First-principles data

Within rev-vdW-DF2, the reaction Ru(Me-amd)2(CO)* → Ru(Me-amd)2* + CO* on Ru(10-15) (Me-amd: N,N'-dimethylacetamidinate) (remark: this method puts whole depositions too far uphill) is found to have a ΔE$_{r}$ (each adsorbed species calculated separately) of -0.45 eV.